Co2Si-type Sr2Ge; r²SCAN; shear elastic modulus: 18 GPa; E: 45 GPa
hexagonal Sc3Bi2Se (space group P6_3/mmc); r2SCAN+rVV10; shear elastic modulus: 42 GPa; E: 105 GPa
monoclinic AlCl3 (space group C2/m); r²SCAN; shear elastic modulus: 10 GPa; E: 25 GPa
cubic Y2Mn2O7 (space group Fd-3m); r2SCAN+U+rVV10; shear elastic modulus: 123 GPa; E: 308 GPa
Zr2CdTl (space group Cmmm); r²SCAN; shear elastic modulus: 47 GPa; E: 121 GPa
Y4Al3Si (space group Imm2); r²SCAN; shear elastic modulus: 50 GPa; E: 121 GPa
monoclinic NiOsSb6 (space group C2/m); r2SCAN+rVV10; shear elastic modulus: 61 GPa; E: 152 GPa
monoclinic SrMgP3O2N5 (space group P2_1/c); r²SCAN; shear elastic modulus: 66 GPa; E: 165 GPa
monoclinic Sr2Ge2Se5 (space group P2_1/c); r²SCAN; shear elastic modulus: 19 GPa; E: 47 GPa
Ag2In2SeS3 (space group C2); r2SCAN+rVV10; shear elastic modulus: 13 GPa; E: 36 GPa
tetragonal Tm2InTe (space group P4/mmm); r2SCAN+rVV10; shear elastic modulus: 22 GPa; E: 59 GPa
CaMnGe2O6 (space group C2/c); r²SCAN; shear elastic modulus: 47 GPa; E: 123 GPa
monoclinic Y5NiS4 (space group C2/m); r²SCAN; shear elastic modulus: 50 GPa; E: 125 GPa
tetragonal TmPtCuSi2 (space group P4/nmm); r²SCAN; shear elastic modulus: 56 GPa; E: 150 GPa
La8InBi5 (space group I-4); r²SCAN; shear elastic modulus: 24 GPa; E: 62 GPa
Er2AsCl2 (space group P-3m1); r2SCAN+rVV10; shear elastic modulus: 22 GPa; E: 54 GPa
rhombohedral CdHf(BO3)2 (space group R-3); r²SCAN; shear elastic modulus: 62 GPa; E: 164 GPa
Ti2InN MAX phase; LDA; shear elastic modulus: 93 GPa; E: 234 GPa
orthorhombic W3CoB3 (space group Cmcm); r²SCAN; shear elastic modulus: 222 GPa; E: 553 GPa
SbTeSe (space group C2/m); r2SCAN+D4; shear elastic modulus: 13 GPa; E: 32 GPa
rhombohedral P2Te3 (space group R-3m); r2SCAN+D4; shear elastic modulus: 23 GPa; E: 57 GPa
rhombohedral Ba3Au2 (space group R-3); PBEsol; shear elastic modulus: 8 GPa; E: 22 GPa
LaRh3Si2 (space group Imma); r²SCAN; shear elastic modulus: 94 GPa; E: 239 GPa
tetragonal La2BiO2 (space group I4/mmm); r2SCAN+rVV10; shear elastic modulus: 34 GPa; E: 87 GPa
Ta4Ni2C (space group Fd-3m); r²SCAN; shear elastic modulus: 114 GPa; E: 297 GPa
orthorhombic Ca5Al2Sb6 (space group Pbam); r2SCAN+rVV10; shear elastic modulus: 28 GPa; E: 69 GPa; vs experiment: shear modulus = 24.8 GPa (speed of sound)
triclinic Ca8La8Co7Nb8VO48 (space group P1); r2SCAN+U; shear elastic modulus: 69 GPa; E: 181 GPa
Co2(AsO4)(OH) (space group Pnnm); r2SCAN+U; shear elastic modulus: 36 GPa; E: 96 GPa
rhombohedral ZrTa2C2 (space group R-3m); r²SCAN; shear elastic modulus: 166 GPa; E: 408 GPa
monoclinic AgZnInSe3 (space group Cm); r2SCAN+rVV10; shear elastic modulus: 17 GPa; E: 46 GPa
orthorhombic YSeCl (space group Pmmn); r²SCAN; shear elastic modulus: 13 GPa; E: 32 GPa
hexagonal Mg5Rh2 (space group P6_3/mmc); r²SCAN; shear elastic modulus: 34 GPa; E: 89 GPa